DFT results

compound & space group & functional & resistivity–mean free path product in the basal plane [10⁻¹⁶ Ω m²] & ρ × λ parallel to the c axis [10⁻¹⁶ Ω m²] \\
\hline
CaCuZnAl & R3m & r2SCAN & 10.97 & 23.63 \\